Computed values

At the vdW-DF2 level, α-Co2Si shows a Co spin moment of 0.60 Bohr magnetons.